First-principles data

Q: What does DFT (LDA) give for B8 beryllium telluride?
A: The DOS near EF (about ±0.2 eV) is 0.163 states/eV per atom and the avg. Fermi velocity vF is 5.339 10⁵ m/s.

Task: estimate the rev-vdW-DF2 result for La₂Ir₃CuGa₄ (P4̄m2, No. 115).
Answer: DOS near EF (about ±0.2 eV) 0.706 states/eV per atom

Task: estimate the r2SCAN+rVV10 result for Ni₄ZnGaN₂ (P6̄m2, No. 187).
Answer: DOS near EF (about ±0.2 eV) 0.674 states/eV per atom

Q: What does AM05 give for W₂C (tungsten hemicarbide) (P3̄1m, No. 162)?
A: The DOS near EF (about ±0.2 eV) is 0.564 states/eV per atom.

Task: estimate the optB88-vdW result for TiHf2TaSi4 (Pmmm).
Answer: DOS near EF (about ±0.2 eV) 0.517 states/eV per atom

Q: What does DFT-HSE06 give for MnGaAl₂ (I4/mmm, No. 139)?
A: The DOS near EF (about ±0.2 eV) is 0.385 states/eV per atom, the near-EF spin polarization is -21.45 % and the maximum local spin moment is 4.047 μ_B.

Q: What does TPSS give for FeAlSi₂ (Cmcm, No. 63) (+3% uniaxial strain along [001])?
A: The DOS near EF (about ±0.2 eV) is 0.358 states/eV per atom.

Task: estimate the DFT (LDA) result for Co3Pt2PdNi2 (Pmmm).
Answer: DOS near EF (about ±0.2 eV) 1.232 states/eV per atom, near-EF spin polarization -66.32 % and maximum local spin moment 1.879 μ_B

Q: What does HISS give for MoAl2 (I4/mmm) (on the lattice of CoAl2)?
A: The DOS near EF (about ±0.2 eV) is 0.662 states/eV per atom and the avg. Fermi velocity vF is 4.102 10⁵ m/s.

Task: estimate the WC result for TaPd (P4/nmm) (+1% uniaxial strain along [100]).
Answer: DOS near EF (about ±0.2 eV) 0.565 states/eV per atom and avg. Fermi velocity vF 4.408 10⁵ m/s

Task: estimate the DFT-r2SCAN result for Cu3Au-type TiPt₃ (-1% uniaxial strain along [110]) (remark: doubtful).
Answer: DOS near EF (about ±0.2 eV) 0.383 states/eV per atom and avg. Fermi velocity vF 2.685 10⁵ m/s

Task: estimate the DFT-PBEsol result for MoAu₅ (P6̄2m, No. 189) (+2% biaxial strain in the (0001) plane, other dimensions held).
Answer: DOS near EF (about ±0.2 eV) 0.568 states/eV per atom, near-EF spin polarization 16.01 %, maximum local spin moment 0.706 μ_B, E(ε) − E(0) 17.67 meV atom⁻¹ and average in-plane stress (σxx + σyy)/2 (tensile > 0) 7.862 GPa